First-principles data

Calculations on Br6 Cs2 Nb1 [I4/mmm] with HSE06 hybrid DFT yield a calculated band gap of 1.45 eV.